| Compound | Symmetry | Method | Energy of formation [eV/atom] |
|---|---|---|---|
| Sc₄MgPd₅ | P4/mmm | r²SCAN | -0.88 |
| Li₄TlSbO₆ | C2/m | r²SCAN | -1.75 |
| Ba₄CaTa₃O₁₂ | Im-3m | r²SCAN | -3.25 |
| Y3NiPd | C2/m | r²SCAN | -0.45 |
| Hf₂Zr₄Ga₃C₃ | C2/c | r²SCAN | -0.84 |
| C₁₃H₉BrN₄ | Cc | r²SCAN+rVV10 | 0.09 |
| Ca₅Au₆Ga₄ | Cm | r²SCAN | -0.77 |
| Ca₈NiAu₂ | C2/m | r²SCAN | -0.31 |
| SrMg₅In₂ | Immm | r²SCAN | -0.22 |
| C₆H₉BrN₂O₆P₂ | P-1 | r²SCAN+rVV10 | -0.76 |
| TlAgCrCl₆ | C2 | r²SCAN+U+rVV10 | -1.02 |
| Cs₂Er₂PuS₆ | C2/m | r²SCAN+rVV10 | -2.08 |
| ordered LaNiGe₀.₅Si₀.₅ | P-6m2 | r²SCAN | -0.73 |
| KSnF3 | P-1 | r²SCAN | -2.71 |
| CuU2Si2O10(OH)2·6H2O | P-1 | r²SCAN+U | -1.89 |
| Y4AgGa12 | Im-3m | r²SCAN | -0.54 |